gas-phase dissociation Cu(nacnac)(PF3) → Cu(PF3) + nacnac, nacnac: N,N'-dimethyl-2,4-pentanediiminato / B2GP-PLYP-D3(BJ)//ωB97X-D3(BJ) (remark: not checked against measurements; spin-contaminated) / bond dissociation energy at 0 K: 4.95 eV
vapor-phase LaCl₂(NiPr₂) splitting into neutral LaCl₂ and NiPr₂ fragments / r²SCAN-D4//ωB97X-D3(BJ) (remark: not checked against measurements) / bond dissociation energy at 0 K: 3.52 eV
the gas-phase dissociation SnMe3(NiPr2) → SnMe2(NiPr2) + CH3 / PBE0-D3(BJ)//ωB97X-D3(BJ) (remark: not checked against measurements) / bond dissociation energy at 0 K: 2.71 eV
gas-phase dissociation Se(NEt2)(OH) → Se(OH) + NEt2 / r²SCAN-D4//ωB97X-D3(BJ) (remark: not checked against measurements) / bond dissociation energy at 0 K: 2.04 eV
gas-phase dissociation Al(OH)(Me-amd)2 → Al(OH)(Me-amd) + Me-amd, Me-amd: N,N'-dimethylacetamidinato / B2GP-PLYP-D3(BJ)//ωB97X-D3(BJ) (remark: not checked against measurements) / bond dissociation energy at 0 K: 4.86 eV
the gas-phase dissociation NiCl2(OMe2) → NiCl2 + Me2O / CCSD(T)//ωB97X-D3(BJ) (remark: not checked against measurements) / bond dissociation energy at 0 K: 1.00 eV
gas-phase dissociation Sb(SiMe3)Cl2 → SbCl2 + SiMe3 / B2GP-PLYP-D3(BJ)//ωB97X-D3(BJ) (remark: not checked against measurements) / bond dissociation energy at 0 K: 2.59 eV
gas-phase dissociation SbMe2(NEt2) → SbMe2 + NEt2 / r²SCAN-D4//ωB97X-D3(BJ) (remark: not checked against measurements) / bond dissociation energy at 0 K: 1.92 eV
the gas-phase dissociation ScCl3(NMe3) → ScCl2(NMe3) + Cl / B2GP-PLYP-D3(BJ)//ωB97X-D3(BJ) (remark: not checked against measurements) / bond dissociation energy at 0 K: 5.51 eV
the gas-phase dissociation Y(OH)(OiPr)2 → Y(OH)(OiPr) + OiPr / B2GP-PLYP-D3(BJ)//ωB97X-D3(BJ) (remark: not checked against measurements) / bond dissociation energy at 0 K: 4.85 eV
gas-phase dissociation NbF4(NEtMe) → NbF3(NEtMe) + F / ωB97M-V//ωB97X-D3(BJ) (remark: not checked against measurements) / bond dissociation energy at 0 K: 5.21 eV
gas-phase dissociation MnCp(CO)(PH3) → Mn(CO)(PH3) + Cp / ωB97M-V//ωB97X-D3(BJ) (remark: not checked against measurements; a ground state's spin is unsure) / bond dissociation energy at 0 K: 3.85 eV
gas-phase dissociation TeCl(NEt2) → Te(NEt2) + Cl / B2GP-PLYP-D3(BJ)//ωB97X-D3(BJ) (remark: not checked against measurements) / bond dissociation energy at 0 K: 2.66 eV
vapor-phase Cr(CO)₅(PF₃) splitting into neutral Cr(CO)₅ and PF₃ fragments / PBE0-D3(BJ)//ωB97X-D3(BJ) (remark: not checked against measurements) / bond dissociation energy at 0 K: 1.80 eV
the gas-phase dissociation VEt4 → VEt3 + C2H5 / B2GP-PLYP-D3(BJ)//ωB97X-D3(BJ) (remark: not checked against measurements) / bond dissociation energy at 0 K: 2.17 eV
gas-phase dissociation Cu(MeCp)2 → Cu(MeCp) + MeCp / B2GP-PLYP-D3(BJ)//ωB97X-D3(BJ) (remark: not checked against measurements) / bond dissociation energy at 0 K: 1.70 eV
gas-phase dissociation Pt(CO)2(PMe3) → Pt(CO)2 + PMe3 / B2GP-PLYP-D3(BJ)//ωB97X-D3(BJ) (remark: not checked against measurements) / bond dissociation energy at 0 K: 1.56 eV
gas-phase dissociation NbCl4(NHMe) → NbCl3(NHMe) + Cl / CCSD(T)//ωB97X-D3(BJ) (remark: not checked against measurements; some of this molecule's thresholds have a large triples correction) / bond dissociation energy at 0 K: 3.08 eV
gas-phase dissociation Ni(OH)(iPr-amd) → Ni(iPr-amd) + OH, iPr-amd: N,N'-diisopropylacetamidinato / B2GP-PLYP-D3(BJ)//ωB97X-D3(BJ) (remark: not checked against measurements) / bond dissociation energy at 0 K: 3.41 eV